First-principles data

## TaNbS4 in P2/m
v2-sregTM results
n at 193 nm: 2.230
extinction coefficient κ (λ = 193 nm): 2.149

## Mg2Pt2ZnIn intermetallic in P-4m2, no. 115, at 4 GPa
r²SCAN+D3(BJ)-ATM results
cell volume per atom: 18.8 Å^3/atom

## nickel tin antimonide (Ni3Sn2Sb) in P4/mmm, no. 123
PBEsol results
reflectivity at 589 nm: 61.07 %
extinction coefficient κ (λ = 589 nm): 3.799
n at 193 nm: 0.830
extinction coefficient κ (λ = 193 nm): 2.720

## strontium copper manganese germanide (SrCuMnGe2) in I-4m2, no. 119, ε_[001] = +1%, uniaxial
LDA results
cell volume per atom: 17.7 Å^3/atom

## MnAl12 intermetallic in Im-3, no. 204, (001)-plane biaxial strain: -0.75%
MACE-MPA-0 (machine-learned potential) results
cell volume per atom: 15.6 Å^3/atom

## C6H18SSi2 in C2/c, no. 15, at 2 GPa
r²SCAN+D3(BJ) results
remark: doubtful
direction-averaged hole mass mh (harmonic mean): 3.169 mₑ

## Al3In4P5As2 in R3m, no. 160, ε_[11-20] = +3%, uniaxial
r²SCAN results
elastic strain energy: 6.636 meV/atom
longitudinal stress in uniaxial tension (+) or compression (−): 2.908 GPa

## cobalt lanthanum carbide (CoLa2C2) in I4/mmm, no. 139
MACE-MPA-0 (machine-learned potential) results
wavenumber of the lowest-lying optical phonon at the Brillouin zone centre (negative if imaginary): 91.81 cm^-1

## NaCsO8BrCl in R3m, no. 160
MACE-MPA-0+D3(BJ) (machine-learned potential) results
wavenumber of the lowest-lying optical phonon at the Brillouin zone centre (negative if imaginary): 51.01 cm^-1

## manganese silver thallium telluride (MnAgTl2Te4) in I-42m, no. 121
GAM results
net magnetic moment μ: 0.55 μB per atom

## cesium lead iodide (CsPbI3) in Cmcm, no. 63, under biaxial strain of +1.6% in the (001) plane, other dimensions fixed
PBEsol results
computed VBM–CBM gap: 2.25 eV

## LaLi2SbTe3S in Pm, no. 6
PET-OMat-S+D3(BJ) (machine-learned potential) results
E_f: -1.04 eV/atom

## FeCo4Pt6Mn intermetallic in Pmm2, no. 25
PBEsol results
E_f: -0.12 eV/atom

## zinc manganese titanium oxide (ZnMn2TiO6) in R3, no. 146, (0001)-plane biaxial strain: +0.75%
PBEsol results
cell volume per atom: 10.0 Å^3/atom

## Zr2HfS3Se3 in Cm, no. 8, (001)-plane biaxial strain: +1.6%
HLE16 results
remark: doubtful
CBM effective mass: 0.93 mₑ

## CaMgMn4O10 in Amm2
PBEsol results
remark: not the ground state
electronic density of states near the Fermi level (within about 0.4 eV): 0.287 states/eV per atom
DOS spin polarization near EF: 54.41 %
maximum site-projected spin moment: 2.178 μB

## magnesium titanium oxide (Mg2TiO4) in Imma, no. 74, under biaxial strain of -2.4% in the (010) plane, other dimensions fixed
r²SCAN results
remark: doubtful
direction-averaged hole mass mh (harmonic mean): 2.054 mₑ

## CaMg intermetallic in Pm-3m, no. 221
rSCAN results
electronic density of states near the Fermi level (within about 0.2 eV): 0.849 states/eV per atom
Fermi velocity averaged over the Fermi surface: 6.140 10⁵ m/s

## PtGe6Se3Te4 in R3m, no. 160
r²SCAN+rVV10 results
electronic density of states near the Fermi level (within about 0.4 eV): 0.234 states/eV per atom

## TaNb3Ni8Cu4 intermetallic in Fmm2, no. 42
PBEsol results
electronic density of states near the Fermi level (within about 0.4 eV): 0.621 states/eV per atom

## TaFe3 intermetallic in Fm-3m, no. 225
PBEsol results
computed VBM–CBM gap: 0.00 eV

## PdSn4 intermetallic in Ccce, no. 68, (001)-plane biaxial strain: +1%
r²SCAN results
average in-plane stress (tensile positive): 0.339 GPa

## Ag4Sn in R-3m
PET-OMat-S (machine-learned potential) results
single-crystal elastic constant C44: 13.58 GPa
polycrystalline Poisson's ratio ν (Hill average): 0.416
longitudinal sound velocity vl (polycrystalline): 3.123 km/s
S-wave velocity of the polycrystalline material: 1.186 km/s
Debye temperature from elastic constants: 148.6 K

## Co5Pd2 intermetallic in C2/m, no. 12
PBEsol results
net magnetic moment μ: 1.33 μB per atom

## Cs2AgBiBr6 in Fm-3m, +3% biaxial strain in the (111) plane, other dimensions held
CHGNet 0.3.0 (machine-learned potential) results
elastic strain energy: 6.660 meV/atom
average in-plane stress (tensile positive): 0.852 GPa

## Sn2Mg2SSe3 in P3m1, on the lattice of Pb2Mg2SSe3
LDA results
computed direct band gap: 1.258 eV

## KLi2LaBi2 in P-3m1
HSE06 results
cell volume per atom: 30.6 Å^3/atom

## Mn3Pd4In intermetallic in I4/mmm, no. 139, at 4 GPa
BEEF-vdW results
remark: not the ground state; doubtful: it relaxed to a cell whose proportions differ from the given one's by over 8%
cell volume per atom: 15.8 Å^3/atom

## Pb5S3SeTe in R3m, no. 160
SevenNet-l3i5 (machine-learned potential) results
cell volume per atom: 29.2 Å^3/atom

## magnesium niobium oxide (Mg4Nb2O9) in P321, no. 150, 8% unlike-species pairs, P321 ordering
HSE06 results
crystallographic density Dx: 4.396 g/cm³
average nearest-neighbor distance: 1.988 Å
lattice parameter along the a axis: 5.121 Å
lattice parameter c: 14.21 Å

## SiGe in P-4m2, +1% biaxial strain in the (100) plane
r²SCAN-L results
median energy of optical transitions: 3.707 eV
elastic strain energy: 2.438 meV/atom
average in-plane stress (tensile positive): 1.997 GPa

## radium iridium palladium selenide (RaIrPdSe6) in P-6m2, no. 187
HSE06 results
computed VBM–CBM gap: 0.00 eV